Calculated properties

[r2SCAN+rVV10] CH3-functionalized a-SiO2 with 4.1 Si-CH3 sites per nm², O atom (in a molecule with no bond to the surface; bonded to S; one of 2 alike) of intact adsorbed MeSO3H, areal coverage of 0.69 per square nanometer (remark: one small patch, and a learned potential made the glass): bonded O–S distance = 1.43 Å, height h above the top non-H atom of the adsorbate-free slab = -1.1 Å